Relaxed structures from a DFT study of C on Si's site at the Si core of the Frank partial of vacancy type in SiC (P63mc)

They can include metastable forms and reference structures, such as a clean host or a free molecule. Learned potentials proposed many of the starting structures, and made any amorphous part.

The defect in the dipole's cell (C361Si359, charge +2), relaxed in r2SCAN:
720
Lattice="15.9459 -19.0004 0.0069 16.0182 19.0004 0.1043 0 0 12.3107" pbc="T T T"
Si 19.476 -8.432 0.048
C 14.2 -6.49 0.049
C 19.494 -6.54 0.069
Si 15.984 -5.931 0.067
Si 21.246 -5.86 0.075
C 16.038 -4.06 0.102
C 21.313 -3.989 0.071
C 10.71 -3.71 0.066
Si 17.799 -3.439 0.107
Si 12.55 -3.338 0.102
C 17.871 -1.566 0.148
C 8.989 2.864 0.119
C 19.497 3.416 0.148
Si 21.254 3.969 0.137
C 10.688 5.606 0.116
Si 7.118 5.743 0.067
C 21.282 5.831 0.097
C 16.01 5.931 0.122
Si 12.456 6.374 0.118
Si 17.769 6.571 0.113
C 7.127 7.655 0.065
C 12.466 8.256 0.096
C 17.767 8.462 0.089
Si 10.657 8.675 0.088
Si 15.991 9.078 0.09
C 10.657 10.567 0.065
C 12.692 -1.512 0.185
Si 10.98 -0.871 0.234
Si 16.127 -0.936 0.159
Si 21.324 -0.924 0.165
C 16.124 0.929 0.19
Si 14.386 1.55 0.206
Si 19.54 1.551 0.209
C 14.294 3.411 0.161
Si 10.733 3.744 0.153
Si 16.03 4.057 0.15
C 11.043 0.917 0.293
C 21.299 0.908 0.275
Si 9.222 1.022 0.398
Si 6.357 0.229 1.222
C 4.493 -0.358 1.345
C 7.998 -3.32 1.406
C 2.624 -2.902 1.446
Si 4.457 -2.307 1.418
Si 0.798 0.324 1.427
C 25.323 0.436 1.406
C 16.787 -16.753 1.47
C 18.62 -14.199 1.52
C 13.236 -14.04 1.502
Si 15.037 -13.487 1.513
Si 20.409 -13.518 1.547
C 15.043 -11.571 1.542
C 9.731 -11.105 1.519
Si 13.286 -10.825 1.536
C 7.944 -8.391 1.501
Si 11.514 -8.149 1.538
C 6.163 -5.677 1.476
Si 7.97 -5.226 1.462
Si 25.472 -2.994 1.536
C 29.062 -2.931 1.541
C 30.897 -0.306 1.542
Si 27.242 0.524 1.509
C 6.35 2.285 1.479
Si 2.67 2.878 1.47
Si 14.96 16.757 1.545
C 20.403 -11.585 1.573
Si 18.609 -10.996 1.561
C 18.602 -9.094 1.579
C 13.266 -8.934 1.554
C 23.923 -8.746 1.603
Si 16.832 -8.457 1.576
Si 22.115 -8.309 1.598
C 16.851 -6.567 1.602
C 22.118 -6.437 1.612
C 11.521 -6.268 1.556
Si 18.615 -5.939 1.611
Si 13.341 -5.834 1.59
Si 23.856 -5.72 1.612
C 18.668 -4.065 1.632
C 13.401 -3.985 1.637
C 23.845 -3.895 1.602
Si 15.184 -3.42 1.647
Si 20.419 -3.409 1.633
Si 9.817 -3.013 1.609
Si 24.235 -1.1 1.554
C 27.378 2.514 1.569
Si 29.204 3.029 1.58
Si 8.039 3.306 1.632
Si 23.871 3.798 1.597
C 8.03 5.219 1.618
C 23.935 5.636 1.59
Si 25.754 6.001 1.607
Si 9.776 6.095 1.647
Si 20.416 6.501 1.638
C 9.796 7.983 1.629
Si 7.98 8.369 1.607
C 15.12 8.427 1.633
C 20.419 8.383 1.618
Si 23.994 8.721 1.608
Si 13.326 8.943 1.631
Si 18.655 9.075 1.623
C 13.311 10.852 1.608
C 18.64 10.974 1.606
Si 11.504 11.299 1.599
Si 22.201 11.414 1.602
Si 16.857 11.633 1.604
C 11.478 13.245 1.574
C 16.836 13.556 1.584
Si 13.211 14.096 1.574
Si 18.638 14.173 1.577
C 15.277 -1.555 1.695
C 20.486 -1.549 1.689
Si 13.548 -0.917 1.722
Si 18.722 -0.94 1.692
C 18.704 0.924 1.739
Si 16.959 1.562 1.724
C 11.679 3.322 1.704
C 22.095 3.348 1.686
C 16.898 3.437 1.691
Si 13.409 3.99 1.695
Si 18.642 4.055 1.685
C 13.371 5.843 1.662
C 18.643 5.928 1.654
Si 15.123 6.538 1.656
C 9.949 -1.181 1.802
C 13.568 0.926 1.754
Si 11.827 1.506 1.806
Si 22.178 1.508 1.865
C 8.763 -0.071 2.046
C 7.281 -0.561 2.611
Si 7.18 -2.512 2.9
Si 3.569 0.304 2.917
Si 24.493 1.276 2.865
C 14.048 -16.692 3.009
Si 15.883 -16.096 3.016
C 15.917 -14.172 3.047
Si 12.387 -13.296 3.046
Si 8.846 -7.851 3.04
C 8.833 -5.952 3.018
Si 5.311 -4.949 3.008
C 5.343 -3.005 2.968
C 1.718 -0.325 2.956
C 3.588 2.237 3
Si 5.407 2.907 3.027
Si 17.717 -13.555 3.062
C 17.719 -11.636 3.093
C 12.385 -11.386 3.071
Si 15.944 -10.969 3.087
Si 21.264 -10.887 3.122
Si 10.639 -10.57 3.061
C 15.938 -9.074 3.108
C 21.253 -8.996 3.13
C 10.6 -8.681 3.07
Si 14.179 -8.368 3.1
Si 19.473 -8.436 3.127
Si 24.795 -8.043 3.144
C 14.2 -6.49 3.126
C 19.484 -6.546 3.149
C 24.796 -6.166 3.141
Si 15.985 -5.932 3.144
Si 10.662 -5.573 3.095
Si 26.51 -5.26 3.136
C 10.711 -3.71 3.144
Si 22.994 -3.317 3.143
C 26.484 -3.326 3.093
Si 28.154 -2.326 3.097
C 23.167 -1.418 3.115
C 28.079 -0.271 3.057
Si 29.979 0.359 3.083
C 24.706 3.09 3.102
Si 26.555 3.327 3.12
C 5.384 4.872 3.08
C 26.605 5.243 3.138
Si 7.118 5.744 3.144
Si 23.075 6.329 3.142
C 7.127 7.655 3.143
C 23.078 8.199 3.146
C 10.661 10.573 3.143
C 21.302 10.843 3.143
C 15.969 10.985 3.146
Si 14.171 11.557 3.143
Si 19.536 11.586 3.141
C 14.132 13.503 3.121
C 19.524 13.506 3.12
Si 15.922 14.189 3.118
C 15.883 16.118 3.093
Si 17.722 16.751 3.083
Si 21.234 -5.869 3.155
C 16.04 -4.061 3.178
C 21.263 -4 3.171
Si 17.803 -3.441 3.182
Si 12.55 -3.338 3.18
C 17.873 -1.567 3.224
Si 16.129 -0.937 3.235
Si 21.359 -0.915 3.226
C 8.989 2.864 3.197
C 14.295 3.41 3.238
C 19.494 3.418 3.228
Si 10.733 3.745 3.231
Si 21.247 3.988 3.221
Si 16.031 4.057 3.226
C 10.689 5.606 3.193
C 21.278 5.845 3.181
C 16.01 5.931 3.198
Si 12.456 6.376 3.196
Si 17.77 6.571 3.189
C 12.466 8.258 3.174
C 17.767 8.463 3.166
Si 10.659 8.682 3.164
Si 21.321 8.954 3.154
Si 15.99 9.08 3.167
C 12.691 -1.513 3.262
Si 10.979 -0.872 3.311
C 16.128 0.928 3.263
Si 14.388 1.55 3.281
Si 19.54 1.551 3.289
C 11.042 0.917 3.37
C 21.283 0.912 3.363
Si 9.222 1.022 3.475
Si 6.356 0.228 4.3
C 4.491 -0.359 4.423
C 25.269 0.457 4.443
C 16.786 -16.753 4.548
Si 7.97 -5.226 4.539
C 7.998 -3.32 4.484
C 2.616 -2.903 4.522
Si 4.453 -2.307 4.495
Si 0.796 0.325 4.506
Si 2.669 2.878 4.547
C 18.62 -14.2 4.598
C 13.237 -14.039 4.579
Si 15.037 -13.487 4.591
Si 20.408 -13.519 4.626
C 15.044 -11.57 4.62
C 9.732 -11.102 4.596
Si 18.609 -10.997 4.64
Si 13.288 -10.822 4.614
C 13.267 -8.932 4.632
C 7.944 -8.39 4.579
Si 11.514 -8.148 4.616
C 11.522 -6.267 4.634
C 6.163 -5.677 4.554
Si 24.233 -1.099 4.63
C 30.896 -0.305 4.622
Si 27.199 0.535 4.57
C 6.35 2.285 4.557
C 27.372 2.518 4.645
Si 14.964 16.758 4.636
C 20.402 -11.587 4.652
C 18.6 -9.096 4.659
C 23.924 -8.744 4.681
Si 16.83 -8.458 4.655
Si 22.117 -8.309 4.674
C 16.847 -6.568 4.681
C 22.119 -6.437 4.689
Si 18.61 -5.94 4.691
Si 13.342 -5.834 4.668
Si 23.86 -5.712 4.682
C 18.654 -4.066 4.718
C 13.404 -3.985 4.714
C 23.849 -3.888 4.681
Si 15.188 -3.421 4.725
Si 20.398 -3.408 4.718
Si 9.817 -3.013 4.686
Si 25.494 -2.97 4.676
C 29.092 -2.927 4.65
Si 29.197 3.029 4.656
Si 8.039 3.306 4.71
Si 23.879 3.803 4.662
C 8.03 5.219 4.696
C 23.936 5.644 4.668
C 13.371 5.844 4.739
C 18.641 5.93 4.732
Si 25.757 6.004 4.682
Si 9.777 6.097 4.724
Si 15.124 6.538 4.733
Si 20.414 6.508 4.718
C 9.797 7.986 4.706
Si 7.982 8.372 4.684
C 15.12 8.426 4.71
C 20.417 8.388 4.698
Si 23.995 8.723 4.687
Si 13.327 8.944 4.708
Si 18.654 9.078 4.701
C 13.314 10.85 4.686
C 18.637 10.976 4.683
Si 11.507 11.305 4.682
Si 22.201 11.414 4.679
Si 16.854 11.635 4.682
C 11.484 13.23 4.672
C 16.83 13.558 4.662
Si 13.211 14.097 4.662
Si 18.634 14.173 4.654
C 15.276 -1.556 4.77
C 20.495 -1.547 4.754
Si 13.547 -0.917 4.798
Si 18.728 -0.939 4.764
C 13.567 0.926 4.828
C 18.697 0.924 4.815
Si 16.955 1.562 4.801
C 11.679 3.322 4.781
C 16.896 3.438 4.769
C 22.096 3.355 4.762
Si 13.409 3.99 4.771
Si 18.639 4.056 4.763
C 9.949 -1.181 4.88
Si 11.826 1.506 4.882
Si 22.166 1.514 4.945
C 8.764 -0.071 5.123
C 7.282 -0.561 5.689
Si 24.48 1.279 5.917
C 5.343 -3.005 6.044
Si 7.18 -2.512 5.977
C 1.718 -0.326 6.034
Si 3.57 0.304 5.995
C 14.045 -16.692 6.085
Si 15.881 -16.096 6.093
C 15.916 -14.173 6.126
Si 17.717 -13.555 6.14
Si 12.387 -13.296 6.123
C 12.385 -11.386 6.149
Si 10.639 -10.569 6.139
C 10.6 -8.68 6.149
Si 8.846 -7.851 6.118
C 8.833 -5.952 6.096
Si 5.311 -4.949 6.084
C 28.06 -0.268 6.13
C 3.588 2.237 6.077
Si 5.407 2.907 6.104
C 17.719 -11.636 6.172
Si 15.944 -10.969 6.165
Si 21.264 -10.887 6.2
C 15.938 -9.074 6.187
C 21.253 -8.995 6.208
Si 14.179 -8.367 6.179
Si 19.473 -8.436 6.204
Si 24.794 -8.04 6.221
C 14.199 -6.49 6.206
C 19.484 -6.546 6.227
C 24.794 -6.161 6.223
Si 15.984 -5.932 6.224
Si 21.234 -5.869 6.228
Si 10.662 -5.573 6.172
Si 26.509 -5.258 6.221
C 21.262 -4.001 6.249
C 10.711 -3.71 6.221
Si 22.991 -3.313 6.216
Si 28.149 -2.322 6.194
C 23.159 -1.418 6.201
Si 29.969 0.36 6.156
C 24.703 3.09 6.178
Si 26.551 3.326 6.193
C 5.384 4.872 6.158
C 26.605 5.243 6.215
Si 7.118 5.744 6.221
Si 23.075 6.328 6.219
C 7.127 7.655 6.22
C 23.078 8.199 6.224
C 17.766 8.464 6.244
Si 10.659 8.683 6.243
Si 21.321 8.954 6.233
Si 15.989 9.08 6.245
C 10.66 10.575 6.224
C 21.302 10.844 6.221
C 15.969 10.985 6.225
Si 14.171 11.558 6.222
Si 19.536 11.586 6.218
C 14.132 13.503 6.208
C 19.524 13.506 6.197
Si 15.922 14.19 6.2
C 15.884 16.118 6.182
Si 17.722 16.751 6.166
C 16.04 -4.062 6.261
Si 17.802 -3.442 6.266
Si 12.551 -3.338 6.257
C 26.48 -3.324 6.253
C 17.868 -1.569 6.295
C 12.692 -1.512 6.339
Si 16.125 -0.937 6.309
Si 21.352 -0.917 6.297
C 16.119 0.928 6.337
C 8.99 2.864 6.274
C 14.292 3.411 6.315
C 19.493 3.419 6.306
Si 10.733 3.745 6.308
Si 21.246 3.99 6.294
Si 16.028 4.058 6.303
C 10.689 5.606 6.271
C 21.278 5.846 6.26
C 16.009 5.932 6.276
Si 12.456 6.376 6.273
Si 17.768 6.573 6.267
C 12.466 8.258 6.251
Si 10.98 -0.872 6.389
C 11.043 0.917 6.447
C 21.269 0.91 6.439
Si 14.383 1.55 6.356
Si 19.527 1.551 6.364
Si 9.223 1.022 6.553
Si 6.358 0.229 7.377
C 4.493 -0.358 7.5
C 25.263 0.459 7.518
C 16.785 -16.753 7.626
C 6.163 -5.677 7.631
Si 7.97 -5.225 7.617
C 7.998 -3.319 7.561
C 2.624 -2.903 7.599
Si 4.457 -2.307 7.572
Si 0.796 0.324 7.582
Si 27.196 0.537 7.643
C 6.35 2.285 7.634
Si 2.67 2.878 7.625
C 18.62 -14.2 7.676
C 13.236 -14.04 7.657
Si 15.036 -13.487 7.669
Si 20.409 -13.518 7.704
C 15.043 -11.571 7.698
C 20.403 -11.585 7.731
C 9.731 -11.104 7.674
Si 18.609 -10.996 7.718
Si 13.287 -10.823 7.692
C 18.602 -9.094 7.739
C 13.267 -8.932 7.711
Si 16.831 -8.458 7.733
C 7.944 -8.391 7.657
Si 11.514 -8.149 7.695
C 11.521 -6.268 7.712
Si 13.341 -5.834 7.747
Si 24.226 -1.086 7.707
C 30.893 -0.307 7.697
C 27.372 2.516 7.722
Si 29.197 3.028 7.732
Si 23.88 3.795 7.733
C 23.936 5.637 7.748
C 16.836 13.556 7.739
Si 13.211 14.097 7.749
Si 18.638 14.173 7.731
Si 14.96 16.758 7.725
C 23.922 -8.746 7.757
Si 22.115 -8.307 7.751
C 16.85 -6.568 7.761
C 22.118 -6.434 7.766
Si 18.614 -5.94 7.771
Si 23.853 -5.71 7.754
C 18.666 -4.066 7.804
C 13.402 -3.985 7.792
C 23.838 -3.881 7.764
Si 15.185 -3.42 7.804
Si 20.416 -3.412 7.802
Si 9.818 -3.013 7.764
Si 25.468 -2.981 7.816
C 29.063 -2.93 7.755
C 15.278 -1.555 7.849
C 20.471 -1.556 7.816
Si 18.71 -0.94 7.835
Si 8.039 3.305 7.787
C 22.096 3.349 7.837
C 16.892 3.439 7.845
Si 13.408 3.99 7.849
Si 18.635 4.058 7.838
C 8.03 5.219 7.773
C 13.371 5.843 7.816
C 18.64 5.931 7.809
Si 25.757 6.001 7.757
Si 9.776 6.095 7.801
Si 15.123 6.538 7.811
Si 20.414 6.505 7.796
C 9.796 7.984 7.783
Si 7.98 8.369 7.76
C 15.119 8.427 7.788
C 20.418 8.386 7.777
Si 23.995 8.721 7.765
Si 13.326 8.943 7.786
Si 18.654 9.076 7.779
C 13.311 10.852 7.765
C 18.639 10.975 7.761
Si 11.504 11.3 7.764
Si 22.201 11.414 7.757
Si 16.857 11.633 7.759
C 11.477 13.247 7.767
Si 13.548 -0.916 7.876
C 13.568 0.926 7.908
C 18.673 0.923 7.883
Si 16.94 1.563 7.874
C 11.679 3.321 7.859
C 9.95 -1.181 7.957
Si 11.827 1.506 7.961
Si 22.135 1.511 8.012
C 8.764 -0.071 8.201
C 7.282 -0.561 8.766
Si 24.479 1.277 8.995
C 5.344 -3.005 9.122
Si 7.181 -2.512 9.055
C 1.721 -0.325 9.11
Si 3.571 0.305 9.072
C 14.046 -16.693 9.162
Si 15.883 -16.096 9.17
C 15.916 -14.173 9.203
Si 17.717 -13.555 9.218
Si 12.386 -13.298 9.2
C 17.719 -11.636 9.249
C 12.383 -11.388 9.226
Si 15.944 -10.97 9.243
Si 10.637 -10.572 9.216
C 10.6 -8.683 9.227
Si 8.846 -7.851 9.196
C 8.832 -5.953 9.174
Si 5.313 -4.949 9.162
C 28.07 -0.271 9.205
Si 29.98 0.36 9.231
C 3.589 2.237 9.155
Si 5.407 2.907 9.182
C 5.384 4.872 9.235
Si 17.731 16.751 9.24
Si 21.265 -10.884 9.279
C 15.938 -9.074 9.265
C 21.257 -8.988 9.289
Si 14.179 -8.368 9.257
Si 19.476 -8.432 9.283
Si 24.788 -8.057 9.297
C 14.199 -6.49 9.283
C 19.495 -6.538 9.308
C 24.787 -6.174 9.297
Si 15.984 -5.931 9.301
Si 21.247 -5.856 9.308
Si 10.661 -5.573 9.25
Si 26.487 -5.319 9.319
C 16.038 -4.06 9.337
C 10.71 -3.71 9.299
Si 17.799 -3.439 9.343
Si 12.55 -3.338 9.335
Si 23.061 -3.284 9.321
Si 28.138 -2.31 9.314
C 23.124 -1.389 9.275
Si 21.29 -0.924 9.35
C 24.71 3.078 9.258
Si 26.557 3.322 9.268
C 26.604 5.238 9.293
C 10.689 5.606 9.348
Si 7.118 5.743 9.299
C 21.278 5.836 9.339
Si 23.074 6.321 9.296
Si 17.769 6.571 9.345
C 7.127 7.655 9.297
C 23.077 8.194 9.303
C 12.465 8.257 9.329
C 17.767 8.462 9.322
Si 10.657 8.675 9.32
Si 21.321 8.953 9.311
Si 15.991 9.078 9.323
C 10.657 10.567 9.301
C 21.303 10.842 9.298
C 15.972 10.982 9.302
Si 14.176 11.552 9.299
Si 19.538 11.585 9.296
C 14.143 13.496 9.282
C 19.526 13.505 9.275
Si 15.931 14.187 9.275
C 15.901 16.117 9.254
C 21.314 -3.982 9.351
C 17.871 -1.565 9.378
C 12.692 -1.512 9.417
Si 16.126 -0.935 9.39
C 16.123 0.93 9.421
Si 14.385 1.55 9.438
Si 19.489 1.554 9.427
C 8.989 2.864 9.352
C 14.293 3.411 9.393
C 19.487 3.42 9.381
Si 10.733 3.744 9.386
Si 21.245 3.978 9.369
Si 16.028 4.057 9.382
C 16.009 5.931 9.353
Si 12.456 6.374 9.351
C 26.334 -3.279 9.522
Si 10.98 -0.871 9.467
C 11.044 0.918 9.526
C 21.203 0.9 9.473
Si 9.223 1.022 9.631
Si 6.358 0.229 10.455
C 7.998 -3.319 10.639
C 4.493 -0.358 10.578
C 25.327 0.396 10.627
C 16.787 -16.753 10.703
C 13.234 -14.043 10.735
Si 15.036 -13.488 10.747
C 7.944 -8.392 10.734
C 6.164 -5.677 10.709
Si 7.97 -5.225 10.695
C 2.626 -2.903 10.678
Si 4.458 -2.307 10.651
Si 0.801 0.326 10.659
Si 27.237 0.512 10.725
C 6.35 2.285 10.712
Si 2.671 2.878 10.702
C 18.62 -14.199 10.753
Si 20.409 -13.518 10.781
C 15.042 -11.572 10.776
C 20.403 -11.585 10.807
C 9.728 -11.11 10.751
Si 18.609 -10.995 10.795
Si 13.286 -10.825 10.769
C 18.602 -9.092 10.814
C 13.266 -8.934 10.788
C 23.924 -8.75 10.835
Si 16.831 -8.457 10.81
Si 22.124 -8.299 10.829
Si 11.514 -8.149 10.772
C 16.851 -6.567 10.836
C 22.142 -6.407 10.844
C 11.521 -6.268 10.789
Si 18.614 -5.936 10.846
Si 13.34 -5.834 10.824
Si 23.891 -5.701 10.835
C 24.106 -3.783 10.833
C 25.581 -3.332 10.829
Si 9.817 -3.013 10.842
C 29.12 -2.934 10.802
Si 23.792 -0.636 10.811
C 30.901 -0.306 10.773
C 27.373 2.505 10.8
Si 29.201 3.025 10.81
Si 23.877 3.779 10.801
C 23.932 5.622 10.826
Si 25.752 5.996 10.832
Si 7.979 8.365 10.839
Si 23.993 8.72 10.842
C 13.319 10.84 10.842
C 18.64 10.974 10.839
Si 11.515 11.28 10.836
Si 22.201 11.413 10.835
Si 16.858 11.632 10.837
C 11.495 13.208 10.825
C 16.839 13.555 10.817
Si 13.226 14.085 10.816
Si 18.64 14.173 10.81
Si 14.985 16.757 10.789
C 18.662 -4.062 10.874
C 13.401 -3.985 10.87
Si 15.184 -3.419 10.881
Si 20.408 -3.403 10.875
C 15.278 -1.555 10.928
C 20.482 -1.542 10.915
Si 18.715 -0.937 10.923
Si 8.039 3.305 10.865
C 11.679 3.321 10.937
C 22.107 3.304 10.905
C 16.894 3.438 10.925
Si 13.408 3.99 10.928
Si 18.637 4.056 10.918
C 8.03 5.219 10.851
C 13.371 5.843 10.895
C 18.641 5.929 10.888
Si 9.776 6.093 10.879
Si 15.125 6.536 10.889
Si 20.414 6.502 10.873
C 9.795 7.982 10.861
C 15.123 8.423 10.866
C 20.418 8.383 10.853
Si 13.33 8.937 10.864
Si 18.655 9.075 10.857
C 9.95 -1.181 11.035
Si 13.548 -0.916 10.955
C 13.568 0.926 10.987
C 18.69 0.926 10.976
Si 22.098 1.449 11.016
Si 11.827 1.506 11.039
Si 16.949 1.563 10.962
C 8.764 -0.071 11.279
C 7.282 -0.561 11.844
C 26.338 -3.279 12.127
Si 7.181 -2.512 12.133
C 14.048 -16.693 12.241
Si 15.884 -16.096 12.248
Si 5.312 -4.949 12.24
C 5.344 -3.005 12.201
C 1.721 -0.325 12.188
Si 3.571 0.305 12.15
Si 24.698 1.258 12.162
C 3.589 2.237 12.233
C 15.917 -14.173 12.281
Si 17.717 -13.555 12.295
Si 12.385 -13.304 12.278
C 17.719 -11.635 12.326
C 12.379 -11.393 12.304
Si 15.944 -10.969 12.32
Si 10.636 -10.572 12.293
C 15.938 -9.074 12.341
C 10.599 -8.683 12.303
Si 14.179 -8.368 12.334
Si 8.846 -7.851 12.273
C 8.832 -5.953 12.251
Si 10.661 -5.573 12.328
Si 26.489 -5.324 12.346
Si 28.14 -2.312 12.283
C 28.081 -0.272 12.282
Si 29.986 0.359 12.312
Si 5.407 2.907 12.26
C 24.68 3.061 12.333
Si 26.572 3.318 12.349
C 5.385 4.872 12.313
C 15.9 16.117 12.331
Si 17.731 16.751 12.319
Si 21.265 -10.884 12.353
C 21.257 -8.988 12.36
Si 24.789 -8.058 12.375
C 24.787 -6.174 12.373
Si 23.064 -3.303 12.359
C 23.142 -1.423 12.363
C 26.594 5.23 12.371
Si 23.075 6.322 12.373
C 23.077 8.194 12.379
Si 21.321 8.953 12.387
C 21.303 10.842 12.376
C 15.972 10.982 12.38
Si 14.176 11.552 12.376
Si 19.538 11.585 12.374
C 14.143 13.496 12.357
C 19.526 13.505 12.353
Si 15.931 14.187 12.352
